Computed values

compound & space group & functional & remark & magnetic moment [μB/atom] \\
\hline
LiBeSi & P6_3/mmc, No. 194 & r2SCAN & - & 0.00 \\
LiLaSiS4 & I-4, No. 82 & r2SCAN+rVV10 & - & 0.00 \\
AgPb2InS4 & P2/m, No. 10 & r2SCAN+rVV10 & - & 0.00 \\
RbNa5B6O12 & C2, No. 5 & r2SCAN & - & 0.00 \\
Tl2Zr(PO4)2 & P-3, No. 147 & r2SCAN & - & 0.00 \\
BaTaO2N & P3_1, No. 144 & r2SCAN & - & 0.00 \\
RbHg3 & P6_3/mmc, No. 194 & r2SCAN & - & 0.00 \\
La4AuO4I3 & Amm2, No. 38 & rev-vdW-DF2 & - & 0.00 \\
Mg5CdAs & P4/mmm & r2SCAN+rVV10 & - & 0.00 \\
MgHgO2 & R-3m, No. 166 & r2SCAN & - & 0.00 \\
KAsO2 & Pbcm, No. 57 & r2SCAN & - & 0.00 \\
CaDyS2 & Fd-3m, No. 227 & r2SCAN & 4f moments left out & 0.00 \\